formula  symmetry  case  functional  remark  result
InGaZnO₄ in the amorphous state  -  hydroxyl's O at interstitial H (charge +1)  LAK on r2SCAN geometries  such values missed their lab check; a learned potential made the glass; some sites aren't minima in HSE06; some sites include a lasting rearrangement of the glass  average absolute ¹⁷O quadrupole coupling constant C_Q for the 11 sites where O is bonded to 1 In and 2 Zn 5.44 MHz
H₃PO₄ + SiF₃(OAs(OH)₂) → SiF₃(OP(O)(OH)₂) + As(OH)₃ (aqueous phase)  -  purely implicit solvation in pure water, undissociated molecules at 1 M  r2SCAN-D4/SMD//B3LYP-D4  checked against only a few measurements  Gibbs free energy of reaction at 25 °C 18.5 kJ/mol
amorphous SiO2 with 4.1 OH per nm², carrying the product of O-H* + Ru(C6H6)(chd) → O-Ru(C6H6)(chd·H)*  -  H2 adsorbed, 1.45 nm² supercell  r2SCAN+rVV10  one patch of a glass that a learned potential made; the precursor's own reaction is doubtful; the reference surface relaxed to a lower form; the slab has a lower form  d_min(H_mol–H_surf) 2.08 Å; net Bader charge of the adsorbed molecule 0.01 e
amorphous In-Zn oxide (In:Zn = 1:3)  -  In atom (neighbours O at 2.07, 2.08, 2.15, 2.17 and 2.31 Å; nearest metal Zn at 2.92 Å; 3.84 Å from the defect) at an O vacancy (charge +1; the missing O was bonded to 2 In and 2 Zn; nearest metals In at 1.8 Å, In at 2.3 Å, Zn at 2.5 Å, Zn at 2.9 Å and Zn at 2.9 Å)  DFT (r2SCAN)  not checked against measurements; a learned potential made the glass; it may ionize in a larger cell; this method's Ga and In couplings were 30 to 70% too small in two measured radicals; the isotropic part lacks core polarization; this form is never the stable one in HSE06  ¹¹⁵In isotropic hyperfine coupling constant 109 MHz; ¹¹⁵In A-tensor principal value (smallest by absolute value) 108 MHz; intermediate-magnitude principal value of the ¹¹⁵In hyperfine tensor 108 MHz; principal hyperfine parameter A_ii of ¹¹⁵In (largest in magnitude) 110 MHz
hydroxylated TiO₂ (anatase) (001), 4.7 terminal OH/nm^2  -  reaction O-Ti(OiPr)3* + H2O → O-Ti(OH)(OiPr)2* + iPrOH (co-reactant's ligand exchange; following O-H* + Ti(OiPr)4 → O-Ti(OiPr)3* + iPrOH; the grafted Ti is bonded to one O and one OH of the surface), 1.28 nm² surface cell  rev-vdW-DF2//r2SCAN+rVV10  not checked against measurements; other bonds change too  reaction energy with both reactants and products at infinite separation 0.34 eV; pre-desorption reaction energy, from separated reactants to adsorbed products -0.09 eV; product desorption energy 0.42 eV
hafnium silicate  I4₁/amd  complex formed by a F dopant on an O site and an O-site vacancy, charge-state-specific ground-state geometry  hybrid DFT (HSE06)  not checked against measurements  formation enthalpy change ΔH_f of the defect (q = +1, E_F = E_VBM) at -1.5% hydrostatic volumetric strain -64 meV; formation enthalpy change ΔH_f of the defect (q = +1, E_F = E_VBM) at +1.5% hydrostatic volumetric strain 52 meV; formation energy at -2% (001) biaxial strain relative to the unstrained crystal, charge state +1, Fermi level at the valence band maximum -138 meV; formation energy at +2% (001) biaxial strain relative to the unstrained crystal, charge state +1, Fermi level at the valence band maximum 46 meV; strain-induced shift in formation energy for the lowest-energy defect orientation, uniaxial stress along [100], -1% strain, q = +1, E_F = E_VBM -62 meV; strain-induced shift in formation energy for the lowest-energy defect orientation, uniaxial stress along [100], +1% strain, q = +1, E_F = E_VBM -16 meV
baddeleyite (zirconia)  -  N interstitial, charge +2, spin 1/2, about C1 symmetry, nucleus: O with 3 Zr at 2.04 to 2.15 Å, 2.56 Å from the atom with the most spin  r2SCAN on HSE06 geometries  -  electric quadrupole interaction constant eQV_zz/h of O-17 -0.69 MHz; integrated spin magnetization in the atom's Voronoi volume 0.010 electrons
decomposition of adsorbed Zn(C₂H₅)₂ to adsorbed Zn(C₂H₅) and adsorbed C₂H₅ on the Ir(111) surface  -  -  harmonic transition-state theory on r2SCAN+rVV10//rev-vdW-DF2  the same calculation in rev-vdW-DF2 missed its lab check on barriers; it probably has a faster way to split; further bonds break past the saddle  log10 of the forward rate constant in s⁻¹ at 200 °C 11.4; log10 of the forward rate constant in s⁻¹ at 300 °C 11.6; log10 of the forward rate constant in s⁻¹ at 400 °C 11.7; log10(k_rev/s⁻¹) at 300 °C, per site at unit coverages 5.7; log₁₀ of the surface reaction probability per collision from the gas phase at 300 °C 0.0
MFM capacitor at V = 0 (film: Pca21 Hf₀.₅Zr₀.₅O₂ (001), both electrodes: Mo (110))  -  8 cation planes thick, ordered alloy, bcc Mo strained to fit the film, abrupt single-domain model, polarization counted from cubic fluorite, with W in place of all the outermost cations and 1 O added for each outermost cation at its top interface  LDA on r2SCAN+rVV10 geometries  not checked against measurements  change in mean electron barrier of both interfaces on polarization reversal (P_up − P_down) -0.30 eV; up-polarity energy with respect to down polarity -0.52 J/m²
gas-phase SiH₄ activation by Ru(CH₂CHCHCH₂)(CO)₂ through oxidative addition to yield RuH(CH₂CHCHCH₂)(SiH₃)(CO)₂  -  -  ωB97X-D3(BJ)  the bond is only partly broken in the product  Hirshfeld charge of the ruthenium atom in the product 0.26 e
the reaction cyclo[CH(SiH3)CHCHCHCH]* → cyclo[CH(SiH2)CHCHCHCH]* + H* on Ni/Si-terminated NiSi(111)  -  -  r2SCAN+rVV10//rev-vdW-DF2  not checked against measurements  reaction energy E_rxn, non-interacting separate adsorbates -1.06 eV
carbon  Fd-3m  complex formed by Si at a substitutional site and a H interstitial, charge +1, atom: C with 3 C at 1.52 Å and 1 Si at 1.72 Å, 1.7 Å from the defect  PBEsol ΔSCF on r2SCAN geometries  such values missed their lab check  C 1s BE shift vs. pristine crystal -0.48 eV
amorphous Al2O3 with 7.2 OH per nm²  -  Mo(CO)6 adsorbed on a full inhibitor layer of pyridine (bound by pyridine → pyridine*; 0.9 per nm²), 1.11 nm² cell  rev-vdW-DF2//r2SCAN+rVV10  not checked against measurements; one patch of a glass that a learned potential made; the slab has a lower form  molecular adsorption energy, E(surface + molecule) − E(surface) − E(molecule) -0.70 eV
amorphous 2:2:1 indium-gallium-zinc oxide  -  O atom (bonded to 1 In, 1 Ga and 1 Zn at 1.82 to 2.09 Å), defect-free quenched configuration #8  LAK on r2SCAN geometries  such values missed their lab check; a learned potential made the glass  C_Q (e²qQ/h) of ¹⁷O 5.65 MHz
the gas-phase oxidative addition PtCl2(CO) + SiH2Cl2 → Pt(SiH2Cl)Cl3(CO)  -  -  ωB97M-V//ωB97X-D3(BJ)  this method missed its lab check on transition metals' reaction enthalpies; a species has a lower, rearranged form  enthalpy change from reactants to products at 298 K -26.0 kJ/mol; ΔG of reaction at 100 °C and 1 bar 38.5 kJ/mol; ΔG of reaction at 200 °C and 1 bar 56.3 kJ/mol; ΔG of reaction at 300 °C and 1 bar 74.0 kJ/mol; ΔG of reaction at 400 °C and 1 bar 91.5 kJ/mol
wurtzite GaN with Zn on 16.7% of the cation sites and Hf on 16.7% of the cation sites  -  stress-free, one quasi-random Ga32Zn8Hf8N48 cell, single domain  hybrid DFT (HSE06)  not checked against measurements  stiffness coefficient C11 299 GPa; stiffness coefficient C12 133 GPa; stiffness coefficient C13 112 GPa; stiffness coefficient C33 270 GPa; stiffness coefficient C44 81 GPa
clean W(110) surface  -  reaction HfCp(NMe2)3 → C11H22HfN3* + H* (by C-H scission; HfCp(NMe2)3 = (cyclopentadienyl)tris(dimethylamido)hafnium) at a full inhibitor layer of hexafluoroacetylacetone (enol) (bound by Hhfac → C5HO2F6* + ½ H2; 2.0 per nm²), less one molecule per cell,, lateral cell area 1.48 nm², under 10 Pa of gas  transition-state theory on rev-vdW-DF2//r2SCAN+rVV10  not checked against measurements; an unconfirmed saddle; assumes that the H is carried off; with estimated vibrations  log10 of the net turnover frequency in s⁻¹ at 150 °C, neglecting competing reactions 0.1; log10 of the net turnover frequency in s⁻¹ at 250 °C, neglecting competing reactions 2.6; log10 of the net turnover frequency in s⁻¹ at 350 °C, neglecting competing reactions 3.5
wurtzite AlN  P63mc  Al on N's site, in its lowest form at each charge  hybrid DFT (HSE06)  it may have changed its form; not checked against measurements  E_form(ε_biax = +2%) − E_form(ε_biax = 0), (001) plane, q = 0 -814 meV
aqueous cleavage of the Ge-Ge bond of GeH2(GeH3)-GeH3 (a cluster model of germanium) by water (helped by ethylenediamine)  -  microsolvated by 3 additional H2O, c(etchant) = 1 mol/L, direct path without an adduct  ωB97M-V/C-PCM//B3LYP-D4  this method missed its lab check; ωB97M-V's barriers for Ge and SiGe are far above those from measured etch rates  ΔG‡(25 °C, largest rise from reactants or any earlier minimum) 131.7 kJ/mol; log10 of the per-bond transition state theory rate in s⁻¹ at 25 °C in 1 M etchant -10.3
gas-phase reaction Ge2H6 → GeH3 + GeH3  -  -  ωB97M-V//PBE0-D3(BJ)  -  bond dissociation enthalpy at 298 K 282.0 kJ/mol; Gibbs free energy change of the reaction at 298 K and 1 bar 234 kJ/mol; Gibbs free energy change of the reaction at 500 K and 1 bar 202 kJ/mol; Gibbs free energy change of the reaction at 700 K and 1 bar 170 kJ/mol
gaseous Al(allyl)2  -  name: bis(allyl)aluminium  ωB97X-D3(BJ)  -  vibrational zero-point energy 3.813 eV
amorphous In-Ga-Zn oxide (In:Ga:Zn = 4:1:1)  -  In atom (bonded to 5 O at 2.00 to 2.63 Å), defect-free, quenched sample 2  HSE06 on r2SCAN geometries  such values missed their lab check, which had only other elements; a learned potential made the glass  ¹¹⁵In NMR quadrupolar coupling parameter C_Q 178 MHz
amorphous indium zinc oxide with an atomic In:Zn ratio of 1:1  -  In atom (bonded to 4 O; to 5 O without the defect; 2.71 Å from the defect) at an O vacancy (charge +2; the missing O was bonded to 3 In and 1 Zn; nearest metals Zn at 2.1 Å, In at 2.2 Å, In at 2.5 Å, In at 2.7 Å and Zn at 3.4 Å)  LAK on r2SCAN geometries  such values missed their lab check, which had only other elements; a learned potential made the glass  ¹¹⁵In NMR quadrupolar coupling parameter C_Q -290 MHz
monoclinic hafnium oxide  P2₁/c  As dopant on an O site, O sublattice position coordinated by 3 Hf atoms, mean separation 2.08 Å, total spin magnetization 0 μB (charge state +1), 1 μB (charge state 0)  DD-r2SCAN  it has rearranged away from the named sites; a lower electronic state was found; one charge is never the lowest (negative U); the host also self-traps holes; such barriers missed their lab check, and real ones can be far lower  classical hole capture barrier at charge 0 from the configuration coordinate diagram 2.21 eV; Marcus barrier height for hole trapping at the defect with charge 0 0.62 eV